[r²SCAN] HfCoNiIn (space group F-43m) (remark: doubtful): bulk modulus K = 154 GPa
[GGA-PBEsol] C2MoNb2Ta (space group P3m1), point defect Mn_Ta, 1 in 4: substitution energy E_sub = 1.44 eV
[HSE] Cd3O2S (space group Cc), point defect Se_S, 1 in 6: a-axis lattice constant = 6.509 Å, b = 11.42 Å, c = 6.464 Å, average distance from the dopant site to its 4 nearest neighbors = 2.614 Å, atomic volume change ΔΩ/Ω_0 = 0.645 %
[BLYP] La2ScY (11-20) (space group R3m), 7.0 Å film: workfunction = 1.68 eV